{"formula": "a-InGaZnO4 (cooled at 270 K/ps) with interstitial O", "case": "at a site where it rests at charge 0 as a peroxide ion, with O bonded to In at 2.18 Å, In at 2.21 Å, and O bonded to In at 2.11 Å", "xc": "HSE06 hybrid DFT", "remark": "a learned potential made the glass; not checked against measurements, and a related check on crystals missed; a single hole may be bound too weakly; one site in one model", "E_CBM - E(0/-1) [eV]": 0.29, "E_CBM - E(-1/-2) [eV]": 1.47, "E(0/-1) - E_VBM [eV]": 2.34, "E(-1/-2) - E_VBM [eV]": 1.16}